Computed values

We ran DFT-PBEsol on tetragonal platinum(II) sulfide (biaxial ε∥ = +1.5%, (001) plane) (remark: doubtful) and found that its directionally averaged hole effective mass (harmonic mean) is 0.367 mₑ.

When NaCdI₃ [No. 148] (biaxial ε∥ = +1%, (0001) plane) is calculated with DFT-r2SCAN, the directionally averaged hole effective mass (harmonic mean) is 1.138 mₑ.

When Ag4Cd2SnGeS8 [Pm] (at 1.5 GPa) is calculated with DFT-PBEsol, the directionally averaged hole effective mass (harmonic mean) is 0.245 mₑ.

When Ba2YLuAu2Te6 [C2/m] is calculated with DFT-PBEsol, the directionally averaged hole effective mass (harmonic mean) is 0.242 mₑ.

We ran DFT-r2SCAN on Pb₃Zn₂Te₅ [No. 8] and found that its directionally averaged hole effective mass (harmonic mean) is 0.392 mₑ.

When Al₂GaPAs₂ [No. 44] is calculated with DFT-PBEsol, the directionally averaged hole effective mass (harmonic mean) is 0.254 mₑ.

We ran DFT-r2SCAN on Ca₆MoW₃O₁₈ [No. 146] (remark: doubtful) and found that its directionally averaged hole effective mass (harmonic mean) is 7.265 mₑ.

When Cs₄Mg₂Cd₂Sb₃P [No. 42] (under an applied pressure of 1.5 GPa) is calculated with TASK, the directionally averaged hole effective mass (harmonic mean) is 0.498 mₑ.

When wolframite indium tantalate (ε_[100] = -3%, uniaxial) is calculated with DFT-PBEsol (remark: doubtful), the directionally averaged hole effective mass (harmonic mean) is 2.152 mₑ.

We ran r2SCAN+D3(BJ) on MgSnO3 [P4mm] (on the lattice of MgTiO3) (remark: doubtful) and found that its directionally averaged hole effective mass (harmonic mean) is 2.152 mₑ.

When C₁₄H₁₀B₂Cl₄O₄ [No. 2] is calculated with vdW-DF3-opt2 (remark: doubtful), the directionally averaged hole effective mass (harmonic mean) is 3.381 mₑ.

We ran DFT-PBEsol on ZnAl₂Se₂S₂ [No. 81] (remark: doubtful) and found that its directionally averaged hole effective mass (harmonic mean) is 0.498 mₑ.